DFT results

Q: What does r²SCAN ΔSCF give for Mg_Si–B_Si in α-quartz SiO2 (space group P3_221, No. 154) (charge -1, atom: O with 1 O at 1.57 Å, 1 Si at 1.82 Å and 1 Mg at 1.92 Å, part of the defect) (remark: such values missed their lab check)?
A: The initial-state part of the O 1s shift (relative to the perfect crystal) is -0.13 eV.

Q: What does r²SCAN on r²SCAN+rVV10 geometries give for a C atom (in C8H20N2Si; bonded to N and 3 C; C-N 1.49 Å, C-C 1.53 Å) of reacted SiH2(NHtBu)2 (split into C8H20N2Si (on Ir) and 2 × H (on Ir)) on adsorbate-free Ir (111) facet (surface coverage 0.63 nm⁻²) (remark: other products may be lower; a charge-transfer final state, so the main line may lie higher)?
A: The Bader charge of C (with the core hole, counting its charge) is -0.69 e and the adsorbate's gain of Bader electrons with the core hole (which overstates the charge transfer) is 0.51.

Q: What does HSE06 hybrid DFT give for Pt on Si's site next to Se on Si's site in diamond cubic Si (space group Fd-3m) (charge 0, spin 1, about C3v symmetry, nucleus: Si with 4 Si at 2.35 to 2.36 Å, 6.0 Å from the atom with the most spin, mean of 3 alike) (remark: the ground state is unsure; sensitive to the k-mesh; the isotropic part lacks core polarization)?
A: The principal ²⁹Si hyperfine value (smallest in size) is -4.35 MHz, the principal ²⁹Si hyperfine value (middle in size) is -4.44 MHz and the principal ²⁹Si hyperfine value (largest in size) is -7.05 MHz.

Q: What does r2SCAN meta-GGA give for a Ga atom (bonded to 4 O; 3.02 Å from the defect) at interstitial H (charge -1; as H on metal; nearest metals In at 1.8 Å, In at 1.8 Å, Ga at 3.0 Å, Ga at 3.1 Å and In at 3.3 Å) in In-Ga-O in the amorphous phase (In:Ga at. ratio 2:1) (remark: such values missed their lab check; a learned potential made the glass; usually not the lowest form at this charge)?
A: The quadrupole coupling C_Q of ⁷¹Ga is -14.0 MHz and the field-gradient asymmetry η is 0.76.

Q: What does RPBE at r²SCAN's lattice give for S_P–Be_In in InP (charge 0, C3v symmetry, local vibrational mode: the 2nd highest of 6) (remark: may lie within the host's longitudinal optical band)?
A: The harmonic wavenumber (64-site cell, one k-point) is 376 cm-1.

Q: What does optB88-vdW//rev-vdW-DF2 give for the reaction Ru(PhEt)(chd)* → Ru(chd)* + PhEt* on Ru(0001) precovered with 3.8 NH per nm² (1.59 nm² cell, PhEt: ethylbenzene, chd: 1,3-cyclohexadiene) (remark: the same calculation in rev-vdW-DF2 missed its lab check on clean surfaces' barriers; the clean surface's value is doubtful)?
A: The energy of the transition state less that on the clean surface, both relative to the gas is 0.38 eV.

Task: estimate the harmonic transition-state theory on rev-vdW-DF2 result for the reaction Al(acac)(CH3)* → Al(CH3)* + acac* on Al/Cu-terminated η2-CuAl(001) (axes b < c < a) (acac: acetylacetonate) (remark: this method missed its lab check on barriers).
Answer: log10 of the forward rate constant in s⁻¹ (200 °C) -3.6, log10 of the forward rate constant in s⁻¹ (300 °C) -0.3, log10 of the forward rate constant in s⁻¹ (400 °C) 2.1 and log10 of the backward rate constant in s⁻¹ (300 °C, per site at unit coverages) 8.1

Task: estimate the rev-vdW-DF2 result for Ni(iPr-amd)2 adsorbed on Al/Ni-terminated NiAl(110) precovered with 4.9 C2H5 per nm² (1.64 nm² cell, iPr-amd: N,N'-diisopropylacetamidinate) (remark: this method missed its lab check on clean surfaces; it binds differently on the clean surface).
Answer: change in adsorption energy from the clean surface (positive if weaker) 1.15 eV